{"compound": "bare GaAs(110)", "system": "surface As atom (bonded to 3 Ga, and to Zr of the adsorbate; 0.1 Å below the adsorbate-free surface's top heavy atom) beside intact adsorbed ZrCp(NMe2)3, coverage 0.74 per nm²", "method": "r2SCAN+rVV10", "shortest As–Ga bond length [Å]": 2.40, "longest As–Ga bond [Å]": 2.46, "surface–adsorbate As–Zr bond length [Å]": 3.26}